According to HSE06 + spin-orbit coupling, electron carriers in barium hexafluorostannate (BaSnF₆) [R-3] has a Seebeck coefficient at 300 K (doping 1e+18 per cm³) of -431 μV/K, a Seebeck coefficient at 300 K (doping 1e+19 per cm³) of -238 μV/K and a Seebeck coefficient at 300 K (doping 1e+20 per cm³) of -83 μV/K.
According to HSE06 + spin-orbit coupling, electron carriers in CuLaBaTeS₂ [Cmcm] has a Seebeck coefficient at 300 K (doping 1e+18 per cm³) of -450 μV/K, a Seebeck coefficient at 300 K (doping 1e+19 per cm³) of -255 μV/K, a Seebeck coefficient at 300 K (doping 1e+20 per cm³) of -93 μV/K and a Seebeck coefficient at 300 K (doping 1e+21 per cm³) of -23 μV/K.